- PtCuSb₄ (P2₁/c): r²SCAN occupation n_5d per Pt atom 9.0, EF-referenced center of mass of the occupied Pt 5d partial DOS -4.05 eV, occupation n_3d per Cu atom 9.7, EF-referenced center of mass of the occupied Cu 3d partial DOS -3.74 eV, occupation n_5s per Sb atom 1.8, EF-referenced center of mass of the occupied Sb 5s partial DOS -9.37 eV
- Mg2Rh5B2As (P4/mbm): r²SCAN occupation n_4d per Rh atom 8.4, EF-referenced center of mass of the occupied Rh 4d partial DOS -3.25 eV, occupation n_2p per B atom 2.5, EF-referenced center of mass of the occupied B 2p partial DOS -4.90 eV, occupation n_4s per As atom 1.6, EF-referenced center of mass of the occupied As 4s partial DOS -12.54 eV